Computed values

formula	symmetry	system	functional	mean distance to the nearest neighbour [Å]	distance between the film's outermost nuclei [Å]	shortest distance between two atoms [Å]
Ag3PTe4 (110) surface	Pmn21	11.3 Å film	HSE06	2.577	10.09	2.446